{"formula": "ZnInGaO4", "sg": "No. 160", "case": "iron at the gallium position (Fe_Ga), ordered structure, neutral defect, 5 unpaired electrons, defect concentration 1 × 10²⁰ cm⁻³, directionally averaged", "xc": "r2SCAN + T-matrix and Boltzmann transport", "remark": "this method missed its lab check; leaves out scattering by the defect's spin or reorientation; the real, disordered material conducts heat much less well", "κL at 200 K [W m⁻¹ K⁻¹]": 43.2, "κL at 400 K [W m⁻¹ K⁻¹]": 17.1, "κL at 600 K [W m⁻¹ K⁻¹]": 10.7}
{"formula": "initially bare Ge(100), with buckled dimers (p(2×2)), after adsorbing 4.7 H per nm²", "case": "reaction 1/2 H2(g) → H(surface), 1.28 nm² cell", "xc": "HSE06//r2SCAN+rVV10", "remark": "r2SCAN+rVV10 missed its lab check on metals", "mean reaction energy between zero coverage and this coverage [eV]": -0.63, "average reaction energy from 3.1 per nm² to this coverage [eV]": -0.69}
{"formula": "gas-phase dissociation TaF5(py)⁺ → TaF5⁺ + pyridine", "case": "py: pyridine", "xc": "ωB97M-V//ωB97X-D3(BJ)", "remark": "not checked against measurements", "ΔE_diss(0 K) [eV]": 4.56}
{"formula": "reaction 3/4 WSi2(s) + WF6(g) → 7/4 W(s) + 3/2 SiF4(g)", "xc": "optB88-vdW//rev-vdW-DF2", "remark": "this method missed its lab check, putting depositions too far uphill", "ΔE_elec of reaction [eV]": -4.10, "reaction free energy at 200 °C with each gas at 1 bar [eV]": -4.43, "reaction free energy at 300 °C with each gas at 1 bar [eV]": -4.50, "reaction free energy at 400 °C with each gas at 1 bar [eV]": -4.57}
{"formula": "SiBr3 on the Si-terminated (021) facet of TiSi2 in the C49 structure (axis convention a < c < b)", "xc": "RPBE//rev-vdW-DF2", "remark": "the same calculation in rev-vdW-DF2 missed its lab check; some starts fell apart, so it may be short-lived", "formation energy relative to HBr(g), SiH4(g) and H2(g) [eV]": -2.07}
{"formula": "(Ca, Ti)-codoped w-AlN with Ca on 16.7% and Ti on 16.7% of cation sites", "case": "(0001) film, in-plane biaxial strain -3%, a single quasi-random Al32Ca8Ti8N48 configuration", "xc": "r2SCAN+rVV10", "remark": "not checked against measurements", "c-axis longitudinal speed of sound under open-circuit conditions [km/s]": 9.54}
{"formula": "F_O defect in a-In-Ga-O (In/Ga = 2/1)", "case": "in place of an O atom that was bonded to four In atoms at 2.12, 2.15, 2.24 and 2.26 Å", "xc": "HISS", "remark": "a learned potential made the glass; not checked against measurements; one site in one model", "reaction energy Er for occupying the vacant O site from ½F2 (charge state going from 0 to +1, electron chemical potential at the CBM, negative if downhill) [eV]": -4.89, "reaction energy Er for occupying the vacant O site from ½F2 (charge state going from +2 to +1, electron chemical potential at the CBM, negative if downhill) [eV]": -5.20}
{"formula": "tetragonal (P42/nmc) Hf0.5Zr0.5O2:Ca with Ca at a cation-site fraction of 3.12% and compensating V_O at an O-site fraction of 1.56%", "case": "lattice-matched to the polar phase's (001) plane under 0% biaxial strain, own minimum-energy orientation, cation disorder from a single Zr16Hf15CaO63 SQS", "xc": "LDA", "remark": "not checked against measurements", "min(apc, bpc, cpc) [Å]": 5.001, "bpc (apc ≤ bpc ≤ cpc) [Å]": 5.018, "largest of the three pseudocubic cell lengths [Å]": 5.199}
{"formula": "the reaction IrCl* + H* → Ir* + HCl* on Ir(111)", "xc": "rev-vdW-DF2", "remark": "this method missed its lab check; only an estimate, as no saddle converged", "barrier height from the separately adsorbed reactants [eV]": 2.05}
{"formula": "β-Ga2O3", "case": "Tc on Ga's site, on the Ga site with 4 O neighbours at a mean 1.84 Å, net spin 1 μB at charge +3 and 2 μB at charge +2, in a metastable form at charge +2", "xc": "r2SCAN + one-dimensional multiphonon theory with HSE06 coupling", "remark": "other routes probably dominate; such values missed their lab check badly, and real capture can be far faster", "direct multiphonon-emission cross section for conduction-band electron capture at 300 K, q = +3 [cm²]": 3.7e-24}
{"formula": "gas-phase fragmentation of TaCl3(NH2)⁺ to Cl⁺ and neutral TaCl2(NH2)", "xc": "ωB97M-V//ωB97X-D3(BJ)", "remark": "not checked against measurements; a ground state's spin is unsure; spin-contaminated", "ΔE_diss(0 K) [eV]": 10.59}
{"formula": "one H substituting for O in amorphous In-Ga-Zn oxide (In:Ga:Zn = 2:1:3)", "case": "sample size 19 (sites that can act as electron traps), Fermi level at EC", "xc": "HSE06", "remark": "a learned potential made the glass; not checked against measurements", "percentage of sites whose stable charge state is +1 [%]": 100}
{"formula": "heterobilayer of Bi2Se3 stacked on polar α-In2Se3", "case": "1x1 on 1x1, misfit strain in the polar layer, its P away from Bi2Se3, 6-coordinate side at the interface", "xc": "r2SCAN+rVV10", "remark": "not checked against measurements", "VB offset (positive when the Bi2Se3 edge lies above the polar layer's) [eV]": 0.577, "EV − E_vac for Bi2Se3 (E_vac taken beneath the polar layer) [eV]": -4.960, "CBM offset ΔE_CBM of Bi2Se3 referenced to the polar layer [eV]": 0.522, "EC of Bi2Se3 relative to E_vac on the polar-layer side of the stack [eV]": -3.794}
{"formula": "α-quartz SiO2", "sg": "No. 154", "case": "oxygen self-interstitial next to the oxygen self-interstitial (O_i–O_i), charge +1, spin 1/2, about C2 symmetry, nucleus: O with 2 Si at 1.64 Å, 2.08 Å from the atom with the most spin, mean of 2 alike", "xc": "HSE06", "isotropic part of the ¹⁷O hyperfine tensor [MHz]": 2.12, "A_dip(¹⁷O) (A∥ = A_iso + 2A_dip) [MHz]": 3.15, "spin-up minus spin-down electron count in the atom's Voronoi cell [electrons]": -0.019, "p-projected spin magnetization within the atom's PAW sphere [electrons]": -0.018}
{"formula": "amorphous Si3N4 with areal densities of 4.3 × 10¹⁴ NH2/cm² and 4.3 × 10¹⁴ NH/cm²", "case": "surface N atom (bonded to 2 H and Si, and to Ga of the adsorbate; 0.8 Å below the adsorbate-free surface's top heavy atom) beside intact adsorbed GaEt3, surface coverage 0.86 nm⁻²", "xc": "PBEsol ΔSCF on r2SCAN+rVV10 geometries", "remark": "its lab check passed, but had no case like this; one small patch, and a learned potential made the glass; the surface is metastable, as it has a lower form", "N 1s core-electron binding energy (CEBE) from the adsorbate-free substrate's vacuum level on a scale anchored to one measured line [eV]": 402.89, "ΔEB(N 1s) relative to the substrate line [eV]": 1.73}
{"formula": "m-ZrO2", "case": "hydrogen in an interstitial position next to carbon at the oxygen position (H_i–C_O), charge -1, at a 4-fold site of O, C1 symmetry, atom: the defect's H, with 1 C and 3 Zr as neighbours", "xc": "r²SCAN", "remark": "the structure may be metastable in r2SCAN", "ωE (stiffest axis, all other atoms clamped) [cm⁻¹]": 2869, "Einstein wavenumber along the intermediate principal axis (all other atoms fixed) [cm⁻¹]": 998, "ν̃_E (softest axis, all other atoms fixed) [cm⁻¹]": 633}
{"formula": "N,N'-dimethyl-2,4-pentanediimine (enamine) adsorbed on bare Cu(111)", "case": "molecularly adsorbed at 1.14 per nm²", "xc": "r2SCAN+rVV10", "remark": "this method missed its lab check", "ΔE_ads (negative means binding) [eV]": -1.48}
{"formula": "otherwise H-covered Si(001)-2×1", "case": "reaction H2O(g) → OH* + H* (dissociative adsorption; OH goes to the Si atom and H to the Ge atom) at the two atoms of one dimer (bare Si and bare Ge), 2.36 nm² cell", "xc": "transition-state theory on ωB97M-V//r2SCAN+rVV10 with a CCSD(T) cluster correction", "remark": "r2SCAN+rVV10 missed its lab check on barriers", "decadic logarithm of the rate per available site in 1/s, from the gas phase over the barrier, at 1 Torr and 400 °C": 4.6, "decadic logarithm of the rate per available site in 1/s, from the gas phase over the barrier, at 1 Torr and 600 °C": 4.1, "decadic logarithm of the rate per available site in 1/s, from the gas phase over the barrier, at 1 Torr and 800 °C": 3.8, "decadic logarithm of the rate per available site in 1/s, from the gas phase over the barrier, at 1 Torr and 1000 °C": 3.7, "common logarithm of the rate constant in s⁻¹ for the adsorbed reactant to cross the barrier at 400 °C": 9.8, "common logarithm of the rate constant in s⁻¹ for the adsorbed reactant to cross the barrier at 600 °C": 10.4}
{"formula": "the gas-phase reaction Rh(iPr-amd)(cod) → Rh(cod) + iPr-amd", "case": "cod: 1,5-cyclooctadiene, iPr-amd: N,N'-diisopropylacetamidinato", "xc": "ωB97M(2)//PBE0-D3(BJ)", "remark": "not checked against measurements", "bond dissociation enthalpy (BDE) at 298 K [kJ/mol]": 410.8}
{"formula": "single Ru atom adsorbed on clean NiAl(110)", "xc": "RPBE", "remark": "the same calculation in r2SCAN+rVV10 missed its lab check on metal adatoms", "adatom adsorption energy E_ads (gas-phase atom as zero, negative if bound) [eV]": -3.900}
{"formula": "elementary step CH3CCH2* → CH3CCH* + H* on the Al-terminated (110) surface of γ-TiAl", "xc": "r2SCAN+rVV10//rev-vdW-DF2", "remark": "the same calculation in rev-vdW-DF2 missed its lab check; the slab's lower magnetic state isn't used", "forward barrier Ea,fwd, referenced to the adsorbed reactant [eV]": 0.31}
{"formula": "first transition state in the aqueous cleavage of the Sn-O bond of Sn(OH)3-OSn(OH)2CH3 (a cluster model of a tin-oxo resist) by HF2⁻", "case": "3 further explicit waters, etchant at 1 mol/L, a path on which the metal first binds the new group; at this point: Sn-F forms and H transfer", "xc": "ωB97M-V/SMD//B3LYP-D4", "WBI of the Sn–O bond to the leaving group": 0.34, "net atomic charge of the tin centre from intrinsic atomic orbitals [e]": 1.93, "IAO atomic charge on the departing O atom [e]": -0.86, "Wiberg index for the partially formed Sn-F bond": 0.06}
{"formula": "bare Mo(110) slab", "case": "surface Mo atom (bonded to 10 Mo, and to Si of the adsorbate; level with the adsorbate-free surface's top heavy atom) beside reacted SiH2Cl2 (split into SiH2 (on Mo) and 2 × Cl (on Mo)), surface coverage 0.89 nm⁻²", "xc": "r2SCAN on r2SCAN+rVV10 geometries", "remark": "other products may be lower", "net Bader charge of the molybdenum atom in the ground state [e]": -0.01, "final-state partial charge on Mo from Bader analysis, including the charge of the core hole [e]": -0.49}
{"formula": "amorphous InGaZnO_x (In/Ga/Zn molar ratio 1/3/2)", "case": "Zn atom (bonded to 5 O at 1.91 to 2.22 Å), undefected host, quenched structure no. 3", "xc": "r2SCAN with semicore states", "remark": "such values missed their lab check; a learned potential made the glass", "⁶⁷Zn NQCC (C_Q) [MHz]": -17.7}
{"formula": "H/Si(001)-(2×1)", "case": "band of the rock of SiH2 bonded to two Si (mixed with the rock of GeH2 bonded to two Si; one mode per cell) at the reacting site before the step H* + H* → H2(g) (with one atom from each of two neighbouring top atoms that aren't dimerised (SiH-H and GeH-H); each site atom also has an outer H), lateral cell size 2.4 nm²", "xc": "rev-vdW-DF2", "remark": "less sure, as it couples to atoms that were held", "harmonic wavenumber [cm⁻¹]": 400}
{"formula": "gaseous SiMe2(iPr)⁺", "case": "singlet, cation of: isopropyldimethylsilicon", "xc": "ωB97X-D3(BJ)", "zero-point energy [eV]": 4.564}
{"formula": "CHC on Co/Si-terminated CoSi(100) with 12.8 preadsorbed Si atoms per nm²", "case": "simulation cell of 1.17 nm² in the surface plane", "xc": "RPBE//rev-vdW-DF2", "remark": "the same calculation in rev-vdW-DF2 missed its lab check on clean surfaces", "E_f (vs. CH4(g), H2(g)) [eV]": 3.97, "adsorption energy penalty vs. the clean surface (positive = weaker binding) [eV]": 0.20}
{"formula": "HfCl4 adsorbed on the bare (0001) facet of Co", "case": "molecularly adsorbed at 1.19 per nm²", "xc": "r2SCAN+rVV10", "remark": "this method missed its lab check", "ΔE_ads (negative means binding) [eV]": -2.19}
{"formula": "a vacancy of S beside a vacancy of S in the same plane in free-standing monolayer 2H-MoS2", "xc": "HSE06", "remark": "such values missed their lab check", "double acceptor level (−1/−2) above Ev [eV]": 2.56, "double acceptor level (−1/−2) below Ec [eV]": -0.33, "vacuum-aligned ε(-1/-2) [eV]": -3.82}
{"formula": "gas-phase reaction GaBr3(NH3) → GaBr3 + NH3", "xc": "ωB97M-V//PBE0-D3(BJ)", "remark": "this method missed its lab check", "bond dissociation enthalpy (BDE) at 298 K [kJ/mol]": 118.6, "Gibbs energy change on reaction at 298 K and 1 bar [kJ/mol]": 79, "Gibbs energy change on reaction at 500 K and 1 bar [kJ/mol]": 50, "Gibbs energy change on reaction at 700 K and 1 bar [kJ/mol]": 22}
{"formula": "Ge (Fd-3m) with B on 1.56% of the Ge sites (6.8×10²⁰ cm⁻³)", "case": "periodic array of neutral dopants, at the undoped r2SCAN lattice, no spin-orbit coupling, conduction band edge taken at L", "xc": "TASK on r2SCAN geometries", "remark": "not checked against measurements; the band edge that is followed isn't the host's outermost in this method", "computed host bandgap before doping [eV]": 0.785}
{"formula": "reaction W((CH3)3CN)* → W* + (CH3)3CN* on Si-terminated tetragonal WSi2(112)", "xc": "optB88-vdW//rev-vdW-DF2", "remark": "the same calculation in rev-vdW-DF2 missed its lab check; no saddle was found on the path", "activation energy along the proposed path, from the adsorbed reactant [eV]": 1.33}